{"compound": "HfTe2/ML BiOBr", "method": "r2SCAN+rVV10 with HSE06 band edges", "remark": "this method failed a lab check: a barrier's change between two contacts, against spectra", "E_c − E_F at the interface [eV]": -0.086}
{"compound": "cubic LaSn3(110)/tetragonal Pb2ZrTiO6(100) [perovskite (110)] stack", "method": "r2SCAN+rVV10 with HSE06 band edges", "remark": "this method failed a lab check: a barrier's change between two metals on one substrate", "E_c − E_F at the interface [eV]": 0.38, "E_F − E_v at the interface [eV]": 2.73}
{"compound": "Cr3Si/AlGaN2(0001) interface", "method": "r2SCAN with HSE06 band edges", "remark": "this method failed its lab check", "E_c − E_F at the interface [eV]": 1.75, "E_F − E_v at the interface [eV]": 2.44}
{"compound": "Ir on InAs(001)", "method": "r2SCAN with HSE06 band edges", "remark": "this method failed a lab check: a barrier's change between two contacts on one III–V crystal; this method failed a lab check: a barrier's change between two nitrides or other such compounds on Si or Ge", "E_c − E_F at the interface [eV]": -0.14, "E_F − E_v at the interface [eV]": 0.39}
{"compound": "Re(0001) on AlPO4(10−12) (berlinite structure)", "method": "r2SCAN+rVV10 with HSE06 band edges", "E_c − E_F at the interface [eV]": 2.81}
{"compound": "Yb3Si5/F-terminated diamond(001) interface", "method": "r2SCAN with HSE06 band edges", "remark": "this method failed its lab check", "E_c − E_F at the interface [eV]": 0.34, "E_F − E_v at the interface [eV]": 4.96}
{"compound": "Tl(0001)/ML BiOI", "method": "r2SCAN+rVV10 with HSE06 band edges", "remark": "this method failed a lab check: a barrier's change between two contacts, against spectra", "E_c − E_F at the interface [eV]": -0.66}
{"compound": "LaInO3(010) (orthorhombic perovskite structure)–Pd(001) interface", "method": "r2SCAN+rVV10 with HSE06 band edges", "E_c − E_F at the interface [eV]": 2.52}
{"compound": "amorphous Ti0.8Y0.2O1.9/GaN interface", "method": "r2SCAN with hybrid band edges", "remark": "a learned potential made the glass; this method failed a lab check: barrier for electrons", "conduction band offset (CBO, Ti0.8Y0.2O1.9 relative to GaN) [eV]": 0.758}
{"compound": "P63/mmc Tc(0001) on Pnma Cd2GeAs4(100)", "method": "r2SCAN+rVV10 with HSE06 band edges", "remark": "this method failed a lab check: a barrier's change between two metals on one substrate", "E_c − E_F at the interface [eV]": 0.66, "E_F − E_v at the interface [eV]": 0.07}
{"compound": "amorphous Ti0.9Ta0.1O2.05 on InAlAs2", "method": "r2SCAN with hybrid band edges", "remark": "a learned potential made the glass; this method failed its lab check", "conduction band offset (CBO, Ti0.9Ta0.1O2.05 relative to InAlAs2) [eV]": 0.412}
{"compound": "PdAs2 on β-Ga2O3(100)", "method": "r2SCAN with HSE06 band edges", "remark": "this method failed its lab check", "E_c − E_F at the interface [eV]": 1.83, "E_F − E_v at the interface [eV]": 2.35}